First-principles data

La₇Ta₃W₄O₃₀ (P1̄) by MPB, on r2SCAN with the gap of HSE06 -> shortest wavelength with anomalous dispersion in a waveguide 580 nm
Y4Ti3SnO14 (R-3m), gap: own by MPB, on r2SCAN -> shortest wavelength with anomalous dispersion in a waveguide 758 nm
γ-gallium selenide (R3m) by MPB, on r2SCAN with the gap of HSE06 (remark: the shortest wavelength that was tried) -> shortest wavelength with anomalous dispersion in a waveguide 794 nm
barium tetragermanate-type BaSi₄O₉ (P321) by MPB, on r2SCAN with the gap of HSE06 -> shortest wavelength with anomalous dispersion in a waveguide 554 nm